With DFT (r2SCAN), we obtain for ordered Cd₀.₂₅Zn₀.₇₅Te (space group Pmm2) an electron effective mass m* of 0.11 m₀.
Calculations on Ca₂PdPtO₆ (space group P312) with DFT (r2SCAN) (remark: doubtful) yield an electron effective mass m* of 1.67 m₀.
With N12, we obtain for CdGeBr₄ (space group C2/m) an electron effective mass m* of 0.47 m₀.
With DFT (r2SCAN), we obtain for Ba₃La₂Y₂O₉ (space group R3) an electron effective mass m* of 0.57 m₀.
With DFT (r2SCAN), we obtain for Be2Cd2STe3 (space group Pmm2) an electron effective mass m* of 0.20 m₀.
Calculations on Pb₃CdSnTe₅ (space group Cm) with HISS (remark: doubtful) yield an electron effective mass m* of 0.13 m₀.
Calculations on a freestanding sheet of HgSe (mercuric selenide) (space group Pnma) (1-layer) with HSE06+D3 yield an electron effective mass m* of 0.33 m₀.
Calculations on Hg₂ZnS₃ (space group Cmc2₁) with WC (remark: doubtful: the gap is so narrow that the bands may be inverted) yield an electron effective mass m* of 0.04 m₀.
Calculations on Ge6TeS5 (space group Cm) with DFT (PBEsol) (remark: doubtful: the gap is so narrow that the bands may be inverted) yield an electron effective mass m* of 0.14 m₀.
With DFT (PBEsol), we obtain for ordered In₀.₆Al₀.₄P₀.₈As₀.₂ (space group Imm2) an electron effective mass m* of 0.11 m₀.
Calculations on Na₂LaSbTe₂S₂ (space group P2/m) with HSEsol yield an electron effective mass m* of 0.22 m₀.
Calculations on a sheet of Hf2Zr2SnS10 (space group C2/m) (2 layers) with HISS yield an electron effective mass m* of 0.46 m₀.
Calculations on SrGeN₂ (space group P2₁/c) with optB88-vdW yield an electron effective mass m* of 0.31 m₀.
With r²SCAN+D3(BJ), we obtain for ordered W₀.₆Mo₀.₄S₁.₄Se₀.₆ (space group Cm) an electron effective mass m* of 0.63 m₀.
Calculations on KAs₂ (space group C2/m) with DFT (r2SCAN) yield an electron effective mass m* of 0.19 m₀.
Calculations on Ge₆TeSe₅ (space group Cm) with LAK (remark: doubtful) yield an electron effective mass m* of 0.25 m₀.
Calculations on Sn2SeSC2N2F2 (space group Pmn21) with optPBE-vdW yield an electron effective mass m* of 1.17 m₀.
Calculations on ordered Cd₀.₂₅Hg₀.₂₅Zn₀.₅S (space group Cm) with DFT (PBEsol) yield an electron effective mass m* of 0.10 m₀.
With HISS, we obtain for a freestanding sheet of BaBi₂F₁₂ (space group P1̄) (1-layer) an electron effective mass m* of 1.25 m₀.
With vdW-DF-C09, we obtain for Hg₆As₃PCl₄ (space group P1) an electron effective mass m* of 0.30 m₀.
Calculations on LaAlNb₂O₈ (space group P2) with hybrid DFT (HSE06) (remark: doubtful) yield an electron effective mass m* of 3.77 m₀.
With DFT (PBEsol), we obtain for YNbN₂O (space group Pmc2₁) an electron effective mass m* of 1.00 m₀.
Calculations on Bi₄Sb₂S₂Te₇ (space group P1) with rVV10 (remark: doubtful: the gap is so narrow that the bands may be inverted) yield an electron effective mass m* of 0.12 m₀.
Calculations on Na₂TlPS₄ (space group I4̄2m) with DFT-LDA yield an electron effective mass m* of 0.56 m₀.
With DFT (r2SCAN), we obtain for ordered IrSbTe₀.₅S₀.₅ (space group P2₁) an electron effective mass m* of 0.47 m₀.
Calculations on ZrTi₂Pd₃GeSi₂ (space group Cm) with WC (remark: doubtful) yield an electron effective mass m* of 0.97 m₀.
Calculations on MgAg₂GeSe₄ (space group C2) with hybrid DFT (HSE06) yield an electron effective mass m* of 0.15 m₀.
With LAK, we obtain for Tl₂ZrBr₆ (space group C2/m) an electron effective mass m* of 1.66 m₀.
Calculations on Bi₂InS₄I (space group C2/m) with DFT-LDA yield an electron effective mass m* of 0.36 m₀.
Calculations on BrCl (space group Cmcm) with PBEsol+D3(BJ) yield an electron effective mass m* of 1.30 m₀.
Calculations on ordered Mg₀.₆Hg₀.₄Se (space group I4̄m2) with MS1 yield an electron effective mass m* of 0.14 m₀.
Calculations on Mg₂Cd₄SSe₅ (space group P1) with DFT (r2SCAN) yield an electron effective mass m* of 0.16 m₀.